Q: What does r2SCAN+SOC give for the (001) surface plane of Hf₂Ta₂C₃ (#12) (10.6 Å thin film)?
A: The surface energy is 2.53 J/m².

Q: What does PBEsol give for a neutral native thallium interstitial in TlAlMo₂O₈ (#164) (cell size N_atoms = 36)?
A: The net spin moment of the cell is 1 μB and the largest spin moment on one atom is 0.089 μB.

Task: estimate the r²SCAN result for the (110) surface plane of Ca₃Mg₄Sc (#123) (10.7 Å thin film).
Answer: mean distance to the nearest neighbour 3.220 Å, distance between the film's outermost nuclei 8.564 Å and shortest distance between two atoms 2.971 Å

Task: estimate the vdW-DF-cx result for the (11-20) surface of Nb4V2Mo3 (P-3m1) (4.5 Å film) (remark: doubtful: it includes the strain energy of another functional's geometry).
Answer: surface energy 2.95 J/m²

Q: What does PBEsol give for P substituting for C in PbCO2Cl (C2/m) (1 in 8)?
A: The net spin moment of the cell is 1 μB.

Q: What does r2SCAN+rVV10 give for palladium at the lithium position (site 1 of 3) in beta-Li₃TaO₄ (#15) (1 out of 12)?
A: The calculated gap between filled and empty levels is 0.981 eV.

Q: What does rev-vdW-DF2 give for Ti₂BrCl₃I₂ (#6) (remark: doubtful: the cells may differ in a second way, such as a distortion that only some of them made, so their differences needn't come from the stated change)?
A: The density of states within about 0.4 eV of the Fermi level is 0.934 states/eV per atom and the energy of mixing from TiBr2I and TiCl2I in the Cmcm structure is -1.348 meV/atom.

Task: estimate the r2SCAN+rVV10 result for vanadium at the tungsten position in WOCl₄ (#79) (1 out of 5).
Answer: calculated widest gap near the Fermi level 1.428 eV and calculated gap between filled and empty levels 0.135 eV

Task: estimate the rVV10 result for nickel at the antimony position (3-fold site) in Sb₂AsS₂ (#12) (1 out of 12).
Answer: substitution energy 1.36 eV

Task: estimate the HSE06 result for platinum at the gold position (site 1 of 3) in ScAu₃O₆ (#2) (1 out of 9) (remark: doubtful).
Answer: calculated widest gap near the Fermi level 1.501 eV

Q: What does r2SCAN+D3(BJ) give for TaMo₂Se₃S₃ (#8)?
A: The formation energy is -0.96 eV per atom.

Q: What does HSE06 give for a two-dimensional structure of PtSe₂Br₂?
A: The calculated widest gap near the Fermi level is 1.291 eV and the calculated gap between filled and empty levels is 1.291 eV.

Task: estimate the vdW-DF result for Rb₂K₂LiAgAs₂ (#2) (remark: doubtful: it includes the strain energy of another functional's geometry).
Answer: energy of mixing from RbKLiAs and RbKAgAs in the P21/m structure -11.59 meV/atom

Task: estimate the HSEsol result for Pt₁₀PbGeP₂ (#139).
Answer: calculated band gap 0.00 eV

Q: What does r2SCAN+SOC give for the (010) surface of SrCaAg3 (Cmcm) (13.9 Å film)?
A: The density of states within about 0.2 eV of the Fermi level is 0.539 states/eV per atom.

Q: What does rVV10 give for a two-dimensional structure of CrSeBr (#59) (2-layer stack)?
A: The mean distance to the nearest neighbour is 2.543 Å, the height between the outermost atoms is 13.60 Å and the mean spacing of the layers is 7.843 Å.